DFT results

Bi2K5Rb in P3m1 by r2SCAN+rVV10 => E above hull 11 meV/atom, E_coh 1.82 eV atom⁻¹, density ρ 3.22 g cm⁻³, formation enthalpy with spin-orbit coupling -0.496 eV atom⁻¹
Pt3CoSb8 in R-3 by r²SCAN => density of electronic states at εF 0.30 per eV per atom